Computed values

[r2SCAN] interstitial C solute at the asymmetric θ-CuAl2 grain boundary with boundary planes (-5 -3 4) and (-3 2 1) and misorientation angle 31°, position 68 in the MLIP stability order of 95 sites (most stable = 1), coverage of 0.91 solute atoms per nm² (remark: it moved off that site as it relaxed): minimum C-Al distance = 1.96 Å, carbon solute atomic volume from Voronoi tessellation = 9.9 Å^3